At the r2SCAN level, NdMg12 [I4/mmm] shows a (1/ρ)(dρ/dT) at 300 K of 0.37 % per K, a ρ(77 K) of 1.9 μΩ·cm, a 300 K resistivity of a 8 nm line along the most conductive of the three axes of 17 μΩ·cm, a 300 K current-weighted mean free path of conduction electrons of 17 nm, a Drude momentum relaxation time at 300 K of 21 fs and an electron thermal conductivity ke at 300 K (WF law) of 58 W/m·K.
At the r2SCAN level, chalcopyrite zinc germanium diarsenide shows a maximum phonon wavenumber of 283 1/cm, a highest zone-center longitudinal optical phonon frequency of 283 1/cm, an average phonon frequency of 177 1/cm, a Debye temperature from the first moment of the phonon density of states of 339 K, a width of the largest phonon bandgap of 0 1/cm and a zero-point vibrational energy of 32.8 meV atom⁻¹. Experiment gives it a Debye temperature of 263 K (from elastic constants).
According to r2SCAN, NaGdMgWO6 [P21] has a maximum phonon wavenumber of 897 1/cm, a highest zone-center longitudinal optical phonon frequency of 894 1/cm, an average phonon frequency of 352 1/cm, a Debye temperature from the first moment of the phonon density of states of 676 K, a width of the largest phonon bandgap of 18 1/cm and a zero-point vibrational energy of 65.6 meV atom⁻¹.
According to r2SCAN+U, NiTiF6 [R-3] has an average on-site IFC (Ni) of 225 N/m, an average on-site IFC (Ti) of 492 N/m and an average on-site IFC (F) of 141 N/m.
At the r2SCAN+U level, Ba3Fe2PtO9 [P6_3mc] (T/K = 300) shows a κL of 2.4 W/m·K, a lattice thermal conductivity κl in the absence of isotopic disorder of 2.5 W/m·K, a phonon thermal conductivity for a grain size of 100 nm of 2.0 W/m·K, a phonon thermal diffusivity of 0.94 mm²/s, a CV/V of 2.61 MJ/(m³ K) and an anharmonic phonon line width in % of frequency (heat-capacity-weighted average) of 3.2.
According to r2SCAN, PdTiO4 [Cmmm] (T/K = 600) has a median phonon group velocity (heat-carrying modes, κ_max direction) of 3.7 km/s and a median phonon scattering time for heat-carrying modes in the direction of best heat conduction of 2.0 ps.
At the HSE06 with spin–orbit coupling level, electrons as charge carriers in Zn2InPN4 [Pmn2_1] shows a thermopower at 900 K for a doping level of 1e+18 cm⁻³ of -479 μV K⁻¹, a thermopower at 900 K for a doping level of 1e+19 cm⁻³ of -284 μV K⁻¹ and a thermopower at 900 K for a doping level of 1e+20 cm⁻³ of -116 μV K⁻¹.
At the r2SCAN+rVV10 level, 4H-SnS2 [P63mc] shows a Sn c-axis RMS displacement at 298 K of 0.151 Å, a √⟨u_⊥c²⟩ of Sn at 298 K of 0.078 Å, a S c-axis RMS displacement at 298 K of 0.135 Å and a √⟨u_⊥c²⟩ of S at 298 K of 0.093 Å.
At the r2SCAN level, SrBi4S7 [Cm] shows a powder SHG coefficient of 51.8 pm/V, a max. d_SHG (all polarizations parallel) of 81.1 pm/V and a Miller's rule coefficient Δ of 0.074 pm/V.
At the r2SCAN+U and HSE06 level, Co3Sb4O6F6 [R3] shows a high-frequency relative permittivity of 3.41, an ionic dielectric constant of 7.90, a refr. index of 1.85, a birefringence magnitude of 0.001, a sub-gap reflectivity R of 0.089 and an electronic polarisability of 29.1 Å³ per formula unit.
At the r2SCAN level, TlPd3O4 [Fm-3m] shows a hull distance of 0.0 meV atom⁻¹, a crystal binding energy relative to isolated atoms of 3.95 eV/atom, a theoretical density of 8.77 g/cm^3 and a formation energy per atom including spin-orbit coupling of -0.714 eV/atom. Experiment gives it a density of 8.74 g/cm³ (cubic).
According to r2SCAN, MgZn2Se3 [Cc] (remark: signs depend on the cell's orientation) has a second-order nonlinear coefficient d33 of -16.9 pm/V, a second-order nonlinear coefficient d12 of -11.3 pm/V, a second-order nonlinear coefficient d11 of 11.2 pm/V, a second-order nonlinear coefficient d32 of 8.10 pm/V, a second-order nonlinear coefficient d31 of 7.67 pm/V and a second-order nonlinear coefficient d13 of 0.01 pm/V.